B<sub>2</sub>CdO<sub>6</sub>Pb (R-3) by r2SCAN => theoretical density 6.422 g/cc, avg. NN distance r<sub>NN</sub> 1.549 Å, a-axis length 4.934 Å, c-axis lattice parameter 16.09 Å, average of the 6 shortest interatomic distances from the Pb site 2.177 Å
MgZn5Se6 (P3m1) by GW (G0W0@HSE06) => theoretical E<sub>g</sub> 3.08 eV
ordered Ga<sub>0.25</sub>Al<sub>0.75</sub>N (Cm), -1% equibiaxial strain in (001) by PET-OMAD-S (machine-learned potential) => average volume per atom 10.6 Å³/atom
scheelite-type AsLuO<sub>4</sub> by r2SCAN => ε<sub>s</sub> 12.2
AgCa<sub>2</sub>Sr (P4mm) by PET-OMat-S (machine-learned potential) => elastic stiffness constant C<sub>44</sub> 12.82 GPa, Poisson's ratio (Voigt–Reuss–Hill average) 0.280, polycrystalline P-wave velocity 3.199 km/s, transverse sound velocity v<sub>t</sub> of the polycrystalline aggregate 1.767 km/s, Θ<sub>D</sub> (elastic) 176.9 K
ordered Ga<sub>0.25</sub>Al<sub>0.75</sub>P<sub>0.5</sub>Sb<sub>0.5</sub> (R3m) by PET-MAD-S 1.6 (machine-learned potential) => elastic stiffness constant C<sub>44</sub> 31.63 GPa, Poisson's ratio (Voigt–Reuss–Hill average) 0.264, Vickers hardness predicted by an empirical model 5.182 GPa, polycrystalline P-wave velocity 5.289 km/s, transverse sound velocity v<sub>t</sub> of the polycrystalline aggregate 2.995 km/s, Θ<sub>D</sub> (elastic) 340.2 K
ordered Ga<sub>0.5</sub>Al<sub>0.5</sub>P<sub>0.25</sub>As<sub>0.75</sub> (Amm2) by PET-OMat-S (machine-learned potential) => formation energy -0.43 eV atom⁻¹
B<sub>2</sub>IrNiSr (I-4m2) by HSE06 => theoretical E<sub>g</sub> 0.00 eV
HgTaPd (P4/nmm), on the lattice of HgHfPd by PBEsol => electronic density of states near the Fermi level (within about 0.2 eV) 0.741 states/eV per atom
GeO<sub>4</sub>Zr (C2/m) by DD-r²SCANH => theoretical E<sub>g</sub> 6.96 eV
AgBa<sub>2</sub>P (R-3m) by r2SCAN => hole effective mass (harmonic mean over directions) 1.110 m₀, polycrystalline shear modulus in the Voigt-Reuss-Hill approximation 12.91 GPa, Hill Young's modulus E<sub>H</sub> 32.67 GPa, elastic stiffness constant C<sub>11</sub> 44.39 GPa, elastic stiffness constant C<sub>12</sub> 13.90 GPa
AgTi<sub>2</sub> (I4/mmm), +2% uniaxial deformation along [100] by EAM (force field) => average volume per atom 18.0 Å³/atom
Ge4C (R3m) by optB88-vdW => average volume per atom 19.7 Å³/atom
Au<sub>3</sub>Cr (Pm-3m) by PBEsol => elastic stiffness constant C<sub>12</sub> 147.9 GPa, elastic stiffness constant C<sub>44</sub> 38.14 GPa, largest local spin magnetic moment μ<sub>spin</sub> 3.836 μ_B, Poisson's ratio (Voigt–Reuss–Hill average) 0.423, polycrystalline P-wave velocity 3.441 km/s, transverse sound velocity v<sub>t</sub> of the polycrystalline aggregate 1.256 km/s
AgRbSe<sub>2</sub>Zn (Cmme) by HISS => polycrystalline shear modulus in the Voigt-Reuss-Hill approximation 5.63 GPa, Hill Young's modulus E<sub>H</sub> 15.33 GPa, Poisson's ratio (Voigt–Reuss–Hill average) 0.363, polycrystalline P-wave velocity 2.323 km/s, transverse sound velocity v<sub>t</sub> of the polycrystalline aggregate 1.079 km/s, Θ<sub>D</sub> (elastic) 118.2 K
Au<sub>2</sub>CdSiTe<sub>4</sub> (I-4) by mBJ => hole effective mass (harmonic mean over directions) 0.164 m₀